DFT results

| Formula | Space group | Method | Remark | Energy of mixing from KMgCuSe2 and KMgAgSe2 in the P2/c structure [meV/atom] |
|---|---|---|---|---|
| K2Mg2CuAgSe4 | P-1 | DFT-r2SCAN | doubtful: the cell and its end members may not have kept one structure | -0.523 |